Relaxed structures from a DFT study of interstitial H at the Ga core of the Frank partial of vacancy type in GaAs (F-43m)

They can include metastable forms and reference structures, such as a clean host or a free molecule. Learned potentials proposed many of the starting structures, and made any amorphous part.

The defect in the dipole's cell (As308Ga308H, net moment 0.9 μB), relaxed in r2SCAN:
617
Lattice="21.3215 -21.2769 -1.8854 20.0624 21.2769 1.9412 0 0 16.0337" pbc="T T T"
As 23.962 -11.88 0.046
Ga 26.28 -11.052 0.025
As 26.274 -8.596 0.03
Ga 21.698 -7.752 0.049
Ga 28.518 -7.634 0.006
As 33.06 -7.469 0.015
Ga 7.863 -6.637 0.04
Ga 35.273 -6.262 0.05
As 21.707 -5.306 0.05
As 28.479 -5.228 0.026
Ga 24.008 -4.543 0.038
As 7.914 -4.168 0.029
Ga 30.561 -3.97 -0.017
Ga 10.277 -3.613 -0.036
Ga 3.347 -2.956 0.028
As 24.129 -2.109 0.036
Ga 29.636 -1.728 -0.019
Ga 26.403 -1.228 0.019
As 3.499 -0.472 0.039
As 37.717 -0.346 0.042
As 19.111 -18.339 0.085
Ga 21.494 -17.58 0.089
As 21.582 -15.117 0.068
Ga 23.937 -14.342 0.056
Ga 16.948 -14.094 0.072
As 17 -11.629 0.066
Ga 19.346 -10.945 0.061
Ga 12.43 -10.396 0.073
As 19.376 -8.494 0.059
As 12.444 -7.941 0.086
Ga 14.813 -7.384 0.055
As 14.848 -4.953 0.057
Ga 17.194 -4.322 0.063
As 35.321 -3.752 0.082
Ga 37.651 -2.849 0.06
As 17.256 -1.904 0.086
Ga 19.572 -1.168 0.064
Ga 12.708 -0.592 0.091
Ga 14.963 2.121 0.214
As 12.608 1.739 0.868
Ga 9.474 7.56 1.785
As 7.36 6.178 1.935
As 14.095 7.657 1.922
As 9.533 10.015 1.87
As 16.303 11.032 1.95
Ga 11.686 11.326 1.915
Ga 27.459 -14.295 2.031
As 27.472 -11.794 2.035
Ga 29.685 -10.633 2.007
As 29.756 -8.172 2.024
Ga 25.142 -7.773 2.037
Ga 31.89 -6.797 2.027
As 25.139 -5.322 2.042
Ga 27.397 -4.397 2.028
As 31.89 -4.279 2.014
As 4.502 -3.834 2.03
Ga 6.891 -3.165 2.031
Ga 34.085 -2.945 2.046
As 27.753 -1.97 2.022
Ga 23.013 -1.248 2.041
As 7.175 -0.652 2.02
As 34.094 -0.307 2.012
Ga 4.813 0.316 2.017
Ga 38.955 0.456 2.041
Ga 31.906 0.98 2.012
As 23.005 1.179 2.039
Ga 25.316 1.948 2.023
As 4.97 2.817 2.006
As 32.167 3.474 2.011
Ga 7.377 3.603 2.014
Ga 34.549 4.047 2.02
As 25.313 4.357 2.016
As 18.544 4.528 2.041
Ga 27.66 4.922 2.01
Ga 20.833 5.306 2.022
As 34.652 6.533 2.009
As 27.731 7.358 1.999
As 20.848 7.745 1.99
Ga 30.108 7.869 2.003
Ga 23.164 8.481 1.993
Ga 16.339 8.592 1.962
As 30.124 10.327 1.995
As 23.187 10.925 1.98
Ga 25.527 11.605 1.985
Ga 18.609 11.873 1.964
As 25.561 14.053 1.975
As 18.63 14.328 1.954
Ga 20.97 15.108 1.966
As 21.038 17.568 1.956
As 22.683 -18.407 2.098
Ga 17.941 -17.488 2.087
As 25.118 -15.15 2.063
As 18.063 -15.008 2.075
Ga 20.423 -14.277 2.073
As 20.476 -11.813 2.064
As 13.545 -11.327 2.067
Ga 22.811 -11.047 2.052
Ga 15.898 -10.71 2.069
As 22.833 -8.589 2.051
As 15.92 -8.26 2.07
As 8.957 -7.562 2.052
Ga 18.268 -7.618 2.064
Ga 11.306 -6.956 2.06
As 18.294 -5.181 2.068
As 11.323 -4.472 2.066
Ga 20.609 -4.45 2.056
Ga 13.733 -4.11 2.062
As 20.702 -2.014 2.058
As 13.714 -1.716 2.071
Ga 16.092 -1.07 2.078
As 16.266 1.321 2.09
Ga 18.533 2.098 2.058
Ga 13.998 5.263 2.125
As 11.575 4.741 2.534
As 12.753 1.499 3.384
As 10.852 6.876 3.661
Ga 12.898 8.274 3.906
As 12.894 10.707 3.925
As 15.141 14.248 3.949
As 19.973 20.878 3.946
Ga 26.273 -11.045 4.04
As 26.278 -8.585 4.041
As 12.445 -7.928 4.04
Ga 28.512 -7.593 4.02
As 33.074 -7.467 4.036
As 28.498 -5.194 4.032
Ga 24.006 -4.547 4.046
Ga 30.564 -3.902 4.022
Ga 3.353 -2.96 4.029
As 24.116 -2.114 4.05
Ga 29.558 -1.703 3.996
Ga 26.388 -1.242 4.026
As 3.504 -0.476 3.997
As 37.716 -0.35 4.047
Ga 1.164 0.396 3.992
As 30.556 0.491 4.023
Ga 35.365 0.515 4.013
As 26.414 1.141 4.037
Ga 21.874 2.02 4.043
Ga 15.048 2.116 4.026
As 8.558 2.612 4.042
As 35.622 3.051 4.022
Ga 3.75 3.649 3.992
As 28.747 4.111 4.035
As 21.923 4.454 4.033
Ga 31.135 4.476 4.027
Ga 24.231 5.191 4.036
Ga 17.438 5.352 4.044
As 31.214 6.938 4.011
Ga 33.576 7.49 4.014
As 24.276 7.622 3.997
As 17.441 7.785 3.986
Ga 26.616 8.274 3.982
Ga 19.738 8.591 3.996
As 26.642 10.71 3.983
As 19.747 11.039 3.975
Ga 29.016 11.255 3.996
Ga 15.133 11.776 3.958
Ga 22.074 11.8 3.982
As 22.116 14.256 3.972
Ga 24.47 14.969 3.981
Ga 17.46 15.134 3.958
As 17.508 17.603 3.957
Ga 19.873 18.4 3.963
As 19.11 -18.341 4.095
Ga 21.496 -17.583 4.102
As 21.581 -15.119 4.08
Ga 23.936 -14.344 4.07
Ga 16.944 -14.103 4.076
As 23.959 -11.879 4.058
As 16.999 -11.637 4.07
Ga 19.344 -10.948 4.068
Ga 12.434 -10.382 4.053
As 19.376 -8.498 4.066
Ga 21.698 -7.756 4.056
Ga 14.811 -7.364 4.08
Ga 7.855 -6.633 4.056
Ga 35.277 -6.255 4.065
As 21.706 -5.31 4.058
As 14.838 -4.927 4.09
Ga 17.189 -4.319 4.072
As 7.898 -4.16 4.061
As 35.277 -3.732 4.078
Ga 37.637 -2.848 4.07
As 17.256 -1.901 4.063
Ga 19.571 -1.161 4.052
Ga 12.714 -0.786 4.131
Ga 8.249 0.111 4.144
As 19.573 1.269 4.088
As 15.176 4.509 4.086
Ga 10.267 -3.637 4.173
Ga 11.032 3.089 4.248
As 10.357 -1.22 4.812
Ga 28.632 1.817 4.79
Ga 9.559 7.322 5.784
As 9.598 9.87 5.827
As 7.349 6.143 5.897
As 13.998 7.526 5.939
Ga 11.683 11.308 5.923
Ga 27.494 -14.315 6.043
As 27.487 -11.808 6.031
Ga 29.716 -10.675 5.953
As 29.771 -8.197 5.998
Ga 25.144 -7.766 6.045
Ga 31.889 -6.792 6.035
As 25.148 -5.315 6.047
Ga 27.408 -4.387 6.038
As 31.888 -4.267 6.039
As 4.466 -3.849 6.044
As 27.76 -1.961 6.037
As 34.142 -0.332 6.037
Ga 4.668 0.337 6.027
Ga 31.949 0.867 6.03
As 22.956 1.169 6.046
Ga 25.238 1.907 6.031
As 4.955 2.82 5.995
As 32.161 3.412 6.022
Ga 7.377 3.597 6.014
Ga 34.534 4.025 6.024
As 25.352 4.338 6.022
Ga 27.683 5.055 6.017
Ga 20.816 5.296 6.039
As 34.649 6.516 6.018
As 27.715 7.455 6.006
As 20.86 7.738 5.997
Ga 30.111 7.885 6.008
Ga 16.254 8.521 5.983
Ga 23.173 8.482 6
As 30.131 10.34 6.002
As 23.188 10.924 5.988
As 16.283 10.982 5.967
Ga 25.532 11.586 5.993
Ga 18.592 11.849 5.977
As 25.559 14.04 5.989
As 18.622 14.31 5.967
Ga 20.965 15.098 5.973
As 21.044 17.56 5.967
As 22.695 -18.406 6.109
Ga 17.94 -17.485 6.095
As 25.137 -15.149 6.07
As 18.061 -15.004 6.083
Ga 20.42 -14.274 6.081
As 20.475 -11.81 6.072
As 13.534 -11.303 6.069
Ga 22.809 -11.043 6.062
Ga 15.896 -10.723 6.073
As 22.836 -8.585 6.059
As 15.921 -8.278 6.071
As 8.971 -7.569 6.057
Ga 18.265 -7.623 6.07
Ga 11.356 -7.086 6.073
As 18.287 -5.188 6.073
As 11.41 -4.659 6.08
Ga 20.599 -4.456 6.06
Ga 13.746 -4.006 6.097
Ga 6.833 -3.166 6.064
Ga 34.08 -2.944 6.082
As 20.671 -2.023 6.064
As 13.863 -1.563 6.139
Ga 22.985 -1.257 6.05
Ga 16.213 -1.028 6.084
As 6.927 -0.637 6.08
Ga 38.961 0.453 6.055
As 16.067 1.373 6.131
Ga 18.399 2.114 6.077
As 18.515 4.541 6.069
Ga 13.901 5.076 6.073
As 12.113 3.432 6.382
As 10.387 -1.184 7.339
Ga 28.634 1.819 7.264
As 10.707 6.859 7.84
Ga 12.829 8.202 7.935
As 12.874 10.666 7.933
Ga 26.285 -11.045 8.039
As 26.286 -8.588 8.043
Ga 28.534 -7.626 8.017
As 33.068 -7.452 8.049
As 28.505 -5.217 8.031
Ga 24.001 -4.544 8.046
As 7.915 -4.168 8.046
Ga 10.278 -3.613 7.982
Ga 3.344 -2.957 8.049
Ga 29.555 -1.706 8.049
Ga 26.385 -1.231 8.033
Ga 8.336 0.207 7.96
Ga 1.165 0.397 8.03
As 30.555 0.49 8.035
As 26.417 1.15 8.026
As 8.588 2.82 8.042
As 35.624 3.054 8.028
Ga 3.771 3.651 8
As 28.747 4.117 8.005
As 21.931 4.452 8.037
Ga 31.136 4.48 8.012
Ga 24.236 5.189 8.01
As 31.214 6.942 8.011
Ga 33.572 7.509 8.012
As 24.274 7.62 8.009
As 17.449 7.786 7.986
Ga 26.615 8.271 8.028
Ga 19.745 8.589 7.992
As 26.639 10.705 8.008
As 19.747 11.036 7.984
Ga 29.01 11.252 8.004
Ga 15.111 11.766 7.962
Ga 22.072 11.795 7.99
As 15.136 14.25 7.963
As 22.106 14.249 7.983
Ga 24.456 14.958 7.987
Ga 17.459 15.133 7.969
As 17.5 17.604 7.965
Ga 19.874 18.403 7.969
As 19.997 20.881 7.953
As 19.114 -18.337 8.099
Ga 21.496 -17.577 8.104
As 21.585 -15.114 8.083
Ga 23.94 -14.339 8.071
Ga 16.949 -14.091 8.086
As 23.967 -11.875 8.061
As 17 -11.626 8.08
Ga 19.346 -10.943 8.076
Ga 12.429 -10.395 8.088
As 19.375 -8.494 8.073
As 12.444 -7.941 8.102
Ga 21.696 -7.752 8.062
Ga 14.813 -7.384 8.071
Ga 7.863 -6.638 8.057
Ga 35.274 -6.247 8.084
As 21.702 -5.307 8.062
As 14.847 -4.953 8.074
Ga 17.193 -4.322 8.08
Ga 30.559 -3.908 8.051
As 35.27 -3.723 8.106
Ga 37.633 -2.849 8.085
As 24.116 -2.111 8.051
As 17.254 -1.904 8.103
Ga 19.57 -1.168 8.082
Ga 12.709 -0.592 8.108
As 3.5 -0.472 8.055
As 37.716 -0.35 8.062
Ga 35.366 0.52 8.054
As 19.578 1.262 8.051
Ga 21.877 2.018 8.052
As 15.12 4.522 8.115
Ga 17.394 5.356 8.079
Ga 14.965 2.119 8.231
Ga 10.731 4.353 8.156
As 12.609 1.739 8.884
Ga 9.474 7.564 9.8
As 14.097 7.655 9.936
As 9.533 10.021 9.888
Ga 11.683 11.332 9.928
Ga 27.459 -14.295 10.047
Ga 29.684 -10.635 10.028
As 29.754 -8.174 10.041
Ga 25.141 -7.773 10.047
As 25.133 -5.321 10.046
Ga 27.387 -4.396 10.023
As 4.503 -3.834 10.048
Ga 6.892 -3.165 10.048
As 27.745 -1.97 10.041
As 7.175 -0.652 10.036
Ga 4.814 0.317 10.034
Ga 31.908 0.99 10.044
Ga 25.315 1.949 10.043
As 4.971 2.818 10.023
As 32.168 3.481 10.031
Ga 7.377 3.605 10.031
Ga 34.549 4.06 10.019
As 25.313 4.357 10.034
Ga 27.66 4.921 10.031
Ga 20.833 5.306 10.04
As 7.361 6.181 9.951
As 34.652 6.542 10.016
As 27.73 7.358 10.016
As 20.849 7.745 10.009
Ga 30.107 7.87 10.016
Ga 23.164 8.481 10.01
Ga 16.339 8.597 9.983
As 30.124 10.328 10.01
As 23.188 10.924 9.998
As 16.301 11.039 9.977
Ga 25.528 11.604 10.002
Ga 18.609 11.875 9.984
As 25.561 14.052 9.993
As 18.626 14.33 9.982
Ga 20.968 15.108 9.986
As 21.032 17.567 9.984
As 22.682 -18.406 10.114
Ga 17.959 -17.461 10.099
As 25.118 -15.149 10.079
As 18.074 -14.988 10.09
Ga 20.431 -14.266 10.089
As 20.48 -11.805 10.079
As 27.47 -11.794 10.051
As 13.547 -11.324 10.082
Ga 22.814 -11.043 10.067
Ga 15.9 -10.708 10.085
As 22.834 -8.586 10.063
As 15.921 -8.258 10.086
As 8.958 -7.563 10.068
Ga 18.269 -7.617 10.079
Ga 11.307 -6.957 10.077
Ga 31.888 -6.802 10.066
As 18.294 -5.18 10.084
As 11.325 -4.473 10.083
Ga 20.609 -4.45 10.071
As 31.888 -4.278 10.056
Ga 13.734 -4.11 10.08
As 20.7 -2.014 10.075
As 13.714 -1.716 10.089
Ga 23.01 -1.248 10.06
Ga 16.092 -1.071 10.096
As 34.097 -0.288 10.056
Ga 38.962 0.456 10.064
As 23.004 1.179 10.057
As 16.266 1.32 10.108
Ga 18.533 2.097 10.077
As 18.545 4.527 10.059
Ga 13.998 5.261 10.14
Ga 34.092 -2.94 10.151
As 11.575 4.742 10.549
As 12.753 1.5 11.4
As 10.852 6.877 11.675
Ga 12.899 8.273 11.917
As 12.896 10.706 11.932
Ga 28.493 -7.603 12.029
As 28.453 -5.206 12.034
Ga 3.348 -2.959 12.043
As 3.504 -0.476 12.013
Ga 1.164 0.397 12.009
Ga 35.418 0.607 12.01
Ga 15.048 2.116 12.043
As 35.644 3.115 12.02
Ga 3.749 3.65 12.008
Ga 31.136 4.493 12.043
As 31.215 6.95 12.025
Ga 33.579 7.493 12.029
As 24.278 7.621 12.015
As 17.441 7.784 12.004
Ga 26.618 8.273 12
Ga 19.738 8.592 12.014
As 26.644 10.709 12
As 19.747 11.039 11.993
Ga 29.017 11.254 12.012
Ga 15.124 11.8 11.981
Ga 22.074 11.8 11.999
As 15.12 14.28 11.995
As 22.116 14.256 11.99
Ga 24.469 14.969 11.998
Ga 17.445 15.146 11.981
As 17.468 17.613 11.996
Ga 19.847 18.401 11.984
As 19.977 20.878 11.959
As 19.11 -18.333 12.111
Ga 21.494 -17.582 12.118
As 21.582 -15.117 12.096
Ga 23.935 -14.345 12.087
Ga 16.95 -14.093 12.093
As 23.955 -11.881 12.074
As 17.002 -11.629 12.087
Ga 26.268 -11.051 12.055
Ga 19.348 -10.943 12.084
Ga 12.437 -10.384 12.072
As 26.264 -8.593 12.054
As 19.378 -8.494 12.082
As 12.447 -7.929 12.058
Ga 21.701 -7.753 12.071
As 33.085 -7.494 12.053
Ga 14.813 -7.364 12.097
Ga 7.856 -6.633 12.073
Ga 35.24 -6.167 12.105
As 21.709 -5.308 12.073
As 14.839 -4.927 12.107
Ga 24.009 -4.546 12.059
Ga 17.191 -4.319 12.09
As 7.899 -4.161 12.077
Ga 30.535 -3.965 12.058
Ga 37.531 -2.851 12.1
As 24.122 -2.112 12.064
As 17.257 -1.901 12.082
Ga 29.589 -1.725 12.056
Ga 19.573 -1.163 12.071
Ga 26.393 -1.235 12.056
Ga 12.714 -0.785 12.148
As 37.725 -0.344 12.057
As 30.579 0.481 12.059
As 26.424 1.146 12.055
As 19.574 1.267 12.106
Ga 21.875 2.019 12.063
As 8.558 2.612 12.059
As 28.752 4.106 12.051
As 15.176 4.509 12.102
As 21.924 4.453 12.051
Ga 24.232 5.19 12.054
Ga 17.438 5.352 12.061
Ga 10.268 -3.638 12.19
Ga 8.249 0.111 12.161
As 35.141 -3.644 12.269
Ga 11.032 3.09 12.264
As 10.357 -1.22 12.828
Ga 28.648 1.809 12.809
Ga 9.559 7.317 13.799
As 9.597 9.861 13.844
As 7.347 6.14 13.914
Ga 11.688 11.293 13.932
As 27.474 -11.825 14.049
Ga 29.698 -10.707 13.969
As 29.721 -8.247 14.012
Ga 31.823 -6.894 14.026
As 31.846 -4.446 14.027
As 34.225 -0.204 13.995
Ga 4.666 0.337 14.043
Ga 32.014 0.908 14.042
Ga 25.246 1.908 14.049
As 4.953 2.819 14.012
As 32.166 3.445 14.035
Ga 7.376 3.595 14.03
Ga 34.543 4.042 14.041
As 25.355 4.339 14.039
Ga 27.687 5.051 14.033
As 34.655 6.529 14.035
As 13.996 7.527 13.954
As 27.718 7.452 14.023
As 20.861 7.737 14.014
Ga 30.112 7.888 14.026
Ga 16.252 8.524 13.996
Ga 23.173 8.482 14.017
As 30.132 10.342 14.02
As 23.189 10.924 14.005
As 16.28 10.986 13.98
Ga 25.533 11.586 14.01
Ga 18.589 11.854 13.993
As 25.56 14.039 14.005
As 18.617 14.315 13.983
Ga 20.96 15.099 13.989
As 21.037 17.561 13.98
As 22.691 -18.407 14.126
Ga 17.948 -17.471 14.114
As 25.133 -15.155 14.088
As 18.066 -14.994 14.101
Ga 20.424 -14.27 14.098
Ga 27.488 -14.325 14.061
As 20.476 -11.807 14.09
As 13.536 -11.304 14.09
Ga 22.809 -11.043 14.079
Ga 15.898 -10.721 14.091
As 22.833 -8.585 14.077
As 15.923 -8.277 14.089
Ga 25.14 -7.769 14.063
As 8.971 -7.569 14.075
Ga 18.268 -7.622 14.088
Ga 11.357 -7.086 14.09
As 25.139 -5.318 14.066
As 18.292 -5.187 14.091
As 11.41 -4.659 14.097
Ga 20.606 -4.456 14.079
Ga 27.398 -4.396 14.058
Ga 13.746 -4.006 14.114
As 4.466 -3.849 14.056
Ga 6.833 -3.166 14.078
As 20.677 -2.023 14.082
As 27.761 -1.969 14.051
Ga 22.993 -1.259 14.069
Ga 16.213 -1.028 14.102
As 6.926 -0.637 14.097
Ga 38.961 0.458 14.067
As 22.963 1.168 14.063
As 16.066 1.374 14.149
Ga 18.399 2.113 14.094
As 18.515 4.539 14.085
Ga 13.901 5.078 14.088
Ga 20.817 5.295 14.056
As 13.862 -1.563 14.156
As 12.113 3.433 14.397
Ga 33.767 -2.724 14.49
Ga 28.649 1.815 15.283
As 10.386 -1.184 15.356
H 32.673 -2.131 15.524
As 10.706 6.856 15.857
As 12.874 10.662 15.95
Ga 8.335 0.207 15.977
Ga 1.161 0.397 16.047
As 30.583 0.491 16.025
Ga 35.378 0.564 16.047
As 26.428 1.153 16.043
Ga 3.767 3.647 16.018
As 28.752 4.116 16.021
Ga 31.139 4.491 16.029
Ga 24.237 5.189 16.026
As 31.215 6.949 16.031
Ga 33.576 7.507 16.034
As 24.275 7.62 16.026
As 17.449 7.785 15.998
Ga 12.829 8.199 15.952
Ga 26.616 8.27 16.043
Ga 19.744 8.589 16.007
As 26.64 10.705 16.025
As 19.747 11.036 15.997
Ga 29.011 11.251 16.023
Ga 15.107 11.771 15.972
Ga 22.072 11.795 16.006
As 22.106 14.249 15.997
As 15.13 14.252 15.962
Ga 24.456 14.959 16.002
Ga 17.449 15.142 15.984
As 17.491 17.614 15.962
Ga 19.864 18.405 15.978
As 19.996 20.883 15.969
As 19.58 1.262 16.067
Ga 21.879 2.017 16.067
As 8.588 2.819 16.059
As 35.635 3.084 16.055
As 15.118 4.525 16.131
As 21.932 4.451 16.053
Ga 17.393 5.355 16.094
Ga 10.732 4.351 16.174
